Simulation summary

| compound | space group | system | functional | work function [eV] |
|---|---|---|---|---|
| La2Ir2O7 | Fd-3m | (110) surface, ending in 2 O over LaIr | r²SCAN | 3.74 |